First-principles data

Ni2CuIn [Pmmm]
functional: DFT-LDA
E_form: -0.06 eV per atom

SrPt2Cu3 [P6/mmm]
functional: SevenNet-l3i5 (machine-learned potential)
elastic stiffness coefficient c44: 53.68 GPa
Voigt-Reuss-Hill Poisson ratio ν_VRH: 0.333
longitudinal sound velocity vl (polycrystalline): 3.963 km/s
polycrystalline shear wave velocity: 1.983 km/s
Debye temperature ΘD from the average sound velocity: 255.1 K